Q: What does r²SCAN ΔSCF on r²SCAN+rVV10 geometries give for an N atom (in C6H19N3Sb; bonded to H, 2 C and Sb) of reacted Sb(NMe2)3 (turned into C6H19N3Sb (with H from the slab, on O)) on (101) face of alpha-cristobalite SiO<sub>2</sub> carrying 4.9 hydroxyls per square nanometre as single silanols (at a coverage of 0.61/nm²) (remark: not checked against measurements; other products may be lower; less sure, as electrons probably drifted into a level that the hole pulls down)?
A: The core-level N 1s binding-energy shift (relative to N bonded to 2 C and Sb in gaseous Sb(NMe2)3) is 2.52 eV and the final-state (screening) part of the N 1s shift (relative to N bonded to 2 C and Sb in gaseous Sb(NMe2)3) is -0.29 eV.

Task: estimate the optB88-vdW//r²SCAN+rVV10 result for the reaction Hf(NEtMe)4 → HfC12H32N4(H)* (in which the surface's O-H bond parts, with what it took from the surface in brackets; Hf(NEtMe)4 = tetrakis(ethylmethylamido)hafnium) at a full inhibitor layer of bis(dimethylamino)dimethylsilane (bound by SiMe2(NMe2)2 + H* → SiC4H12N* + C2H7N; 1.7 per nm²) on a-HfO<sub>2</sub> (6.7 OH/nm²) (1.19 nm² periodic slab model) (remark: not checked against measurements; a product has no bond to the surface, and might desorb; one patch of a glass that a learned potential made).
Answer: energy of the adsorbed products relative to the separated reactants -1.10 eV

Q: What does r²SCAN+rVV10 give for a surface Al atom (bonded to H and 3 O; 0.5 Å above the adsorbate-free surface's top heavy atom) beside reacted SiH3(NiPr2) (split into C6H16NSi (on Al and O) and H (on Al)) on clean α-Al<sub>2</sub>O<sub>3</sub>(0001) surface (at a coverage of 0.73/nm²) (remark: other products may be lower)?
A: The d(Al–H) is 1.60 Å, the smallest bonded Al–O distance is 1.73 Å and the longest Al–O bond length is 1.78 Å.

Task: estimate the HSE06 on r²SCAN geometries result for an In atom (bonded to 4 O; to 5 O without the defect; 2.64 Å from the defect) at an O vacancy holding one H (charge +1; as H on metal; the missing O was bonded to 3 In and 1 Zn; nearest metals Zn at 1.8 Å, In at 2.1 Å, In at 2.3 Å, In at 2.6 Å and In at 3.4 Å) in a-In-Zn-O (cation ratio In:Zn = 2:1) (remark: such values missed their lab check, which had only other elements; a learned potential made the glass).
Answer: ¹¹⁵In nuclear quadrupole coupling constant (C_Q) 382 MHz